NbCo2Te3 (P21/m); HSE; density of states within about 0.4 eV of the Fermi level 0.171 states/eV per atom; spin polarisation near the Fermi level -13.63 %; largest spin moment on one atom 1.944 μB